DFT results

Compound; Space group; Case; Functional; Energy of formation [eV/atom]
Sm2CoO4; Cmce; -; PBE+U; -3.04
Ba4BiAs; Cmcm; -; WC; -0.93
In2GaP2Sb; P3m1; -; PET-MAD-S 1.6 (machine-learned potential); -0.33
Fe2As (diiron arsenide); P4/nmm; spins ferromagnetic; PBEsol; -0.13